First-principles data

| Formula | Space group | Case | Theory | Remark | Result |
|---|---|---|---|---|---|
| Si2CN4 (silicon carbodiimide nitride) | Aea2 | palladium interstitial defect (Pd_i) | r2SCAN with HSE06 band edges | a lower state may be missing; less sure for a partly filled d or f shell; the host's gap may be too narrow | trap level Et − Ev (0/+1) 2.30 eV; trap depth Ec − Et (0/+1) 3.48 eV |
| wurtzite GaN | P63mc | Si on Ga's site next to interstitial H, net spin 1 μB at charge +1 and 0 μB at charge 0 | HISS | one charge is never the lowest (negative U); the pair isn't bound at some charges; this method missed its lab check | trap level Et − Ev (0/+1) 1.67 eV; trap depth Ec − Et (0/+1) 2.39 eV |
| HfZrO4 (HZO) | Pc | germanium-for-hafnium substitution (Ge_Hf), net spin 1 μB at charge +1 and 0 μB at charge 0 | DD-r2SCAN | the host itself traps this carrier about as well | trap level Et − Ev (0/+1) 1.09 eV; trap depth Ec − Et (0/+1) 5.24 eV |
| cubic yttria | Ia-3 | nitrogen-for-oxygen substitution (N_O), net spin 1 μB at charge +2 and 0 μB at charge +1 | DD-r2SCAN | one charge is never the lowest (negative U); the spin is unsure | trap level Et − Ev (+1/+2) 2.79 eV; trap depth Ec − Et (+1/+2) 4.02 eV |
| Al2SbAs | P-4m2 | manganese-for-aluminum substitution (Mn_Al), an ordered alloy | r2SCAN+rVV10 with HSE06 band edges | spin-orbit coupling matters here, and is left out; less sure for a partly filled d or f shell; this method missed its lab check | trap level Et − Ev (−1/0) 0.58 eV; trap depth Ec − Et (−1/0) 0.75 eV |
| Ga3AlP4 | P-43m | Li on Al's site, an ordered alloy | HSE06 hybrid DFT | not converged with the cell's size; a charge may not be stable | trap level Et − Ev (−1/0) 0.39 eV; trap depth Ec − Et (−1/0) 1.90 eV; trap level Et − Ev (−2/−1) 0.60 eV; trap depth Ec − Et (−2/−1) 1.68 eV |
| WO3 (tungsten(VI) oxide) | P2_1/c | rhodium-for-tungsten substitution (Rh_W) | HSE06 hybrid DFT | less sure for a partly filled d or f shell; the host's gap is unsure | trap level Et − Ev (+1/+3) 0.75 eV; trap depth Ec − Et (+1/+3) 2.42 eV; trap level Et − Ev (0/+1) 0.81 eV; trap depth Ec − Et (0/+1) 2.35 eV; trap level Et − Ev (−1/0) 1.17 eV; trap depth Ec − Et (−1/0) 2.00 eV |
| Ge (germanium) | - | sulfur–vacancy pair (S_Ge–V_Ge), in its lowest form at each charge | DD-r2SCAN | the spin is unsure | trap level Et − Ev (−1/0) 0.27 eV; ∂(ε(0/-1) − E_VBM)/∂P -8 meV/GPa; pressure coefficient of EC − ε(0/-1) 56 meV/GPa |
| zinc-blende ZnS | - | sodium-for-zinc substitution paired with a vacancy on the zinc sublattice (Na_Zn–V_Zn), in its lowest form at each charge | DD-r2SCAN | the pair may not be bound; not checked against measurements | trap level Et − Ev (−3/−1) 2.03 eV; ∂(ε(-1/-3) − E_VBM)/∂P 6 meV/GPa; pressure coefficient of EC − ε(-1/-3) 56 meV/GPa |
| monoclinic arsenic selenide | P2_1/c | cadmium-for-arsenic substitution (Cd_As), on the 4e site with 3 Se neighbours at a mean 2.42 Å | r2SCAN+rVV10 with HSE06 band edges | this method missed its lab check | trap level Et − Ev (−1/+1) 0.57 eV; trap depth Ec − Et (−1/+1) 1.42 eV |
| 4H-silicon carbide | - | beryllium-for-silicon substitution paired with a vanadium-for-silicon substitution, in its lowest form at each charge | r2SCAN meta-GGA | not checked against measurements | trap level Et − Ev (−1/0) 0.36 eV; ∂(ε(0/-1) − E_VBM)/∂P -2 meV/GPa; pressure coefficient of EC − ε(0/-1) 4 meV/GPa |
| quartz (silica) | P3_221 | fluorine-for-oxygen substitution paired with a germanium-for-silicon substitution (F_O–Ge_Si), in its lowest form at each charge | HSE06 hybrid DFT | its two charges lie on unlike sites or axes; not checked against measurements | trap level Et − Ev (−1/0) 4.78 eV; ∂(ε(0/-1) − E_VBM)/∂P -113 meV/GPa; pressure coefficient of EC − ε(0/-1) 218 meV/GPa |